Calculations on the 180° (100) wall between ferroelectric domains of Pca21 orthorhombic Hf0.5Zr0.5O2 (with the tetragonal pattern kept and the polar layers in register, cations ordered in planes that alternate along c, at +2% biaxial strain across the polar axis) with r2SCAN+rVV10 (remark: not checked against measurements) yield a difference in polarization between the two sides of the wall, O staying in its cation tetrahedron of 92.3 μC cm⁻² and a domain-wall expansion (wall-normal) of 6 pm.